DFT (r2SCAN) run on Ta3Mo (space group Cmmm, orthorhombic) finished: magnetic moment per atom = 0.00 μB per atom
DFT (r2SCAN) run on SiPN3 (space group P21, monoclinic) finished: magnetic moment per atom = 0.00 μB per atom
r2SCAN+rVV10 run on KCl finished: magnetic moment per atom = 0.00 μB per atom
DFT (r2SCAN) run on Cs2ZrSe3 (space group Cmcm) finished: magnetic moment per atom = 0.00 μB per atom
DFT (r2SCAN) run on Ti4SiN2 (space group Cmcm) finished: magnetic moment per atom = 0.00 μB per atom
r2SCANh run on Bi12HfO20 (space group I23) finished: magnetic moment per atom = 0.00 μB per atom
HSE06+D3 run on altaite (PbTe) finished: magnetic moment per atom = 0.00 μB per atom
hybrid DFT (HSE06) run on CsSn2(AsO4)3 (space group R-3c, rhombohedral) finished: magnetic moment per atom = 0.00 μB per atom
DFT (r2SCAN) run on W3B2 (space group Cmmm) finished: magnetic moment per atom = 0.00 μB per atom
r2SCAN+rVV10 run on Y2MoTe3O12 (space group Pnma, orthorhombic) finished: magnetic moment per atom = 0.00 μB per atom
DFT (r2SCAN) run on Cu2ZnSiSeS3 (space group Pc, monoclinic) finished: magnetic moment per atom = 0.00 μB per atom
r2SCANh run on HfB2O5 (space group P21/c, monoclinic) finished: magnetic moment per atom = 0.00 μB per atom
r2SCANh run on In5P3Te3 (space group Cm) finished: magnetic moment per atom = 0.00 μB per atom
r2SCANh run on Cu2ZnSiTeSe3 (space group P1) finished: magnetic moment per atom = 0.00 μB per atom
r2SCAN0 run on Sr3GeO5 (space group P4/ncc) finished: magnetic moment per atom = 0.00 μB per atom
r2SCAN+rVV10 run on HgCd2Te3 (space group Cc, monoclinic) finished: magnetic moment per atom = 0.00 μB per atom
DFT (r2SCAN) run on BaMn2Sb2 (space group I4/mmm, tetragonal) finished: magnetic moment per atom = 0.00 μB per atom
r2SCAN+rVV10 run on ordered Ba1.5Sr0.5CaWO6 (space group P1, triclinic) finished: magnetic moment per atom = 0.00 μB per atom
DFT (r2SCAN) run on Sc3Co2In4 (space group P-6, hexagonal) (remark: the magnetic order is undecided) finished: magnetic moment per atom = 0.07 μB per atom
DFT (r2SCAN) run on ZnAlPSe (space group R3m, rhombohedral) finished: magnetic moment per atom = 0.00 μB per atom
rev-vdW-DF2 run on YCBr (space group C2/m, monoclinic) finished: magnetic moment per atom = 0.00 μB per atom
DFT (r2SCAN) run on Lu2HgO4 (space group C2/m, monoclinic) finished: magnetic moment per atom = 0.00 μB per atom
DFT (r2SCAN) run on BiWSbO6 (space group C2, monoclinic) finished: magnetic moment per atom = 0.00 μB per atom
DFT (r2SCAN) run on Fe2MoAl (space group Fm-3m, cubic) finished: magnetic moment per atom = 0.00 μB per atom